{"compound": "orthorhombic C7H16N2O", "space_group": "P21212", "method": "r²SCAN+rVV10", "electron density of states mass [m_e]": 1.5, "effective density of conduction states at 300 K [per cm³]": 4.8e+19, "distance to the next conduction band [eV]": 0.19, "hole mass [m_e]": 18, "hole density of states mass [m_e]": 18, "effective density of valence states at 300 K [per cm³]": 2e+21}
{"compound": "orthorhombic LaEu3V4O16", "space_group": "C222", "method": "r2SCAN meta-GGA", "electron density of states mass [m_e]": 16, "effective density of conduction states at 300 K [per cm³]": 1.7e+21, "distance to the next conduction band of its spin [eV]": 0.00, "distance to the conduction bottom of the other spin [eV]": 2.71, "hole mass [m_e]": 20, "hole density of states mass [m_e]": 9.7}
{"compound": "triclinic HgGa2TeS3", "space_group": "P1", "method": "r²SCAN+rVV10", "electron density of states mass [m_e]": 0.20, "effective density of conduction states at 300 K [per cm³]": 2.2e+18, "distance to the next conduction band [eV]": 1.53, "hole mass [m_e]": 0.67, "hole density of states mass [m_e]": 1.0, "effective density of valence states at 300 K [per cm³]": 2.6e+19}
{"compound": "trigonal Ge2As2Te5", "space_group": "P-3m1", "method": "r²SCAN+rVV10", "electron density of states mass [m_e]": 0.36, "effective density of conduction states at 300 K [per cm³]": 5.3e+18, "distance to the next conduction band [eV]": 0.06, "hole mass [m_e]": 0.20, "hole density of states mass [m_e]": 0.76, "effective density of valence states at 300 K [per cm³]": 1.6e+19}